Computed values

DFT (r2SCAN) run on Mg2Mn3Si5P10 in P1 (remark: the magnetic order is undecided) finished: maximum on-site magnetic moment = 3.99 μB, magnetic polarization J = 0.14 T, energy advantage of parallel spin alignment over the best alternative arrangement = -159 meV per magnetic atom
r²SCAN+rVV10 run on Li2SiTeO6 in C2 finished: V/N = 10 Å³ per atom
DFT (r2SCAN) run on SrMg4Se5 (strontium magnesium selenide) in R-3m finished: V/N = 22 Å³ per atom
r²SCAN+D4 run on As2TeSe2 in Cm finished: V/N = 32 Å³ per atom
r²SCAN+U run on Rb4Ni3PtF12 (rubidium nickel platinum fluoride) in P4/mmm finished: net magnetic moment μ = 0.0 μB/atom
DFT (r2SCAN) run on V-Co compound V3Co in Pm-3n finished: elastic shear modulus = 120 GPa, Young's modulus = 307 GPa
r²SCAN+rVV10 run on Sr2MgP2 (strontium magnesium phosphide) in Pnma finished: net magnetic moment μ = 0.0 μB/atom
DFT (r2SCAN) run on AgScSe2 (silver scandium selenide) in P212121 finished: formation enthalpy = -1.3 eV atom⁻¹